Formula	Case	Functional	Remark	Core-level O 1s binding energy (from the vacuum level of the adsorbate-free surface, calibrated to one measured line) [eV]	Core-level O 1s binding-energy shift (relative to the substrate's own line) [eV]
bare amorphous InGaZnO4	surface O atom (bonded to Ga, and to C of the adsorbate; 0.4 Å above the adsorbate-free surface's top heavy atom) beside intact adsorbed W(CO)6, coverage 0.86 per nm²	PBEsol ΔSCF on r²SCAN+rVV10 geometries	its lab check passed, but had no case like this; one small patch, and a learned potential made the glass; a bond of the surface opens	537.76	1.68